Computed values

According to hybrid DFT (HSE06), the NbN (110) surface [I41md] (7.1 Å film) has an ionization potential (IP) of 2.87 eV. According to PET-OMat-S (machine-learned potential), the (001) surface of FeSbTe [P21/c] (17.6 Å film) has a surface energy per unit area of 0.70 J/m². According to hybrid DFT (HSE06), the RhMnP (001) surface [Pnma] (7.0 Å film) has a WF of 4.33 eV. According to r²SCAN+D3(BJ)-ATM+SOC, a neutral native sulfur interstitial in Sn3TiS4Se4 [Pm] (24-atom cell, from the pure elements) (remark: doubtful: it includes the strain energy of another functional's geometry) has an E_f of 0.76 eV. According to DFT (PBEsol), the (100) surface of Ca4FeO5 [I4/m] (11.0 Å film) has a WF of 1.72 eV. According to DFT (PBEsol), a chlorine atom occupying an oxygen lattice site in CmO2 [Fm-3m] (1 in 16) has a net μ_spin per cell of 49 μ_B and a largest on-site spin moment of 5.826 μ_B. At the hybrid DFT (HSE06) level, Li2HPS4 [P1] shows a calculated electronic band gap of 3.72 eV. According to DFT (PBEsol), CuSc3 [Pnma] has a mean atomic volume of 20.1 Å³/atom. According to HISS, the Al4Cu2Co (110) surface [C2/m] (7.9 Å film) (remark: doubtful: it includes the strain energy of another functional's geometry) has a surface energy per unit area of 1.18 J/m². At the DFT (r2SCAN) level, the Ni2PdCo2 (10-11) surface [R-3m] (4.4 Å film) shows a WF of 4.55 eV. According to PET-OMat-S (machine-learned potential), CuNi2Ru2Fe [C2] (remark: not the ground state) has a mean atomic volume of 12.1 Å³/atom. At the DFT (r2SCAN) level, HfNi6Si6 [P6/mmm] shows a mean atomic volume of 12.0 Å³/atom. At the MS0 level, the (010) surface of AgTlS [Pnma] (8.7 Å film) shows an ionization potential (IP) of 5.16 eV. According to BEEF-vdW, a neutral missing copper atom in Fe2Cu2Sr3As4 [P-3m1] (33-atom cell, from the pure elements) (remark: doubtful: it includes the strain energy of another functional's geometry) has an E_f of 0.39 eV. At the PET-OMat-S (machine-learned potential) level, Ca3Sr2Ba4 [C2/m] shows a formation enthalpy of 0.03 eV/atom. At the PBEsol+DMFT level, Ru2BaSb2 [Fmmm] shows a calculated electronic band gap of 0.00 eV. According to DFT (r2SCAN), the RhCaSb2 (100) surface [P4/nmm] (8.6 Å film) has a surface energy per unit area of 0.62 J/m². At the DFT (r2SCAN) level, a bismuth atom occupying a selenium lattice site (next to 2 Ta and 1 W) in WTaS3Se [P1] (1 in 4) (remark: doubtful: it includes the strain energy of another functional's geometry) shows a substitutional energy of 2.01 eV. At the DFT (r2SCAN) level, the Ni2PdCo (11-20) surface [P3m1] (6.4 Å film) shows a WF of 4.45 eV. At the r²SCAN+D3(BJ)-ATM level, a calcium atom occupying an indium lattice site in delafossite InAgO2 (1 in 7) shows a net μ_spin per cell of 1 μ_B and a largest on-site spin moment of 0.077 μ_B. At the PET-OMAD-S (machine-learned potential) level, InNb2Ti2 [C2/m] shows a lowest ω_opt(Γ) (< 0 if imaginary) of 34.78 cm-1. According to hybrid DFT (HSE06), an aluminum atom occupying a cadmium lattice site (site 3 of 4) in Zn2Cd4SeTe5 [P1] (1 in 8) has a calculated widest DOS gap near the Fermi level EF of 1.056 eV and a calculated energy gap between occupied and unoccupied states of 0.000 eV. At the r²SCAN+rVV10 level, the ZnCo3 (11-20) surface [P-6m2] (5.0 Å film) (remark: doubtful: it includes the strain energy of another functional's geometry) shows a surface energy per unit area of 2.32 J/m². At the rev-vdW-DF2 level, a neutral missing hafnium atom in CrTi3HfC5 [R3m] (40-atom cell, from the pure elements) (remark: doubtful: it includes the strain energy of another functional's geometry) shows an E_f of 8.31 eV. At the DFT (PBEsol) level, a neutral missing sulfur atom (site 3 of 5) in a sheet of PtSn2S5Se (27-atom cell) (remark: doubtful) shows an ionization potential (IP) of 5.34 eV. At the hybrid DFT (HSE06) level, IrNi3Cu2 [P-3m1] (remark: doubtful) shows a largest on-site spin moment of 1.176 μ_B. At the MGGAC level, a slab cut parallel to the (100) plane of IrRuBaAs2 (about 8 Å thick, with Rh for the outermost Ru) shows a WF of 4.05 eV. According to DFT (r2SCAN), a neutral Ni vacancy (11-fold site) in Ni5As2 [C2/c] (28-atom cell, Ni-rich) has an E_f of -0.09 eV. According to DFT (r2SCAN), a chromium atom occupying a niobium lattice site (site 1 of 2) in triclinic NbS3 (1 in 8) (remark: doubtful: it includes the strain energy of another functional's geometry) has a substitutional energy of 1.58 eV. At the DFT (r2SCAN) level, the CuPt3Mn (110) surface [Cmcm] (7.6 Å film) (remark: not the ground state) shows a WF of 4.91 eV. According to DFT (r2SCAN), a neutral missing lithium atom in TiLi2F6 [P-31m] (27-atom cell) has a net μ_spin per cell of 1 μ_B and a largest on-site spin moment of 0.166 μ_B. According to BEEF-vdW, the CuPdHf (110) surface [I4mm] (9.5 Å film) has a DOS near EF (about ±0.2 eV) of 0.512 states/eV per atom.